DFT results

TiAl2 (Pmmn) by r2SCAN → cell parameter a 3.084 angstrom, cell length b 3.767 angstrom, lattice parameter c 8.454 angstrom, ρ 3.444 g/cc, ⟨dNN⟩ 2.799 angstrom, smallest first-neighbour distance of titanium 2.797 angstrom; vs experimental value: TiAl2 (I41/amd): density = 3.512 g/cm³ (X-ray density)
chalcopyrite zinc silicon diphosphide (I-42d), ε_biax = -0.8% in the (001) plane by TASK → directional harmonic mean hole mass ⟨1/mh*⟩⁻¹ 0.336 m0; vs experimental value: unstrained ZnSiP2 (I-42d): hole mass = 0.4 m_e (300 K, Hall effect)
AlNb4Mo5 (P4/mmm) by r2SCAN → ρ 8.857 g/cc, ⟨dNN⟩ 2.765 angstrom, cell parameter a 3.271 angstrom, lattice parameter c 15.39 angstrom, average Al-site bond length (8 nearest neighbors) 2.671 angstrom
magnesium boronitride (P4/mmm), +1.5% (100) biaxial strain, out-of-plane dimension fixed by r2SCAN (remark: without LO-TO splitting) → highest Γ-point phonon frequency 1751 cm^-1